When the recoil ejection of O from the surface of bare bixbyite Y2O3(111) (O sitting 1.36 Å below the top atom, 4-fold coordinated to substrate Y, one run after a 11.09 eV kick straight out along the normal, lateral cell area 1.94 nm², 0 K) is calculated with r²SCAN molecular dynamics, the force on oxygen directed back towards the surface at 42.55 fs is 1.12 eV/Å, the force on oxygen directed back towards the surface at 52.71 fs is 0.86 eV/Å, the force on oxygen directed back towards the surface at 63.98 fs is 0.61 eV/Å and the force on oxygen directed back towards the surface at 74.17 fs is 0.39 eV/Å.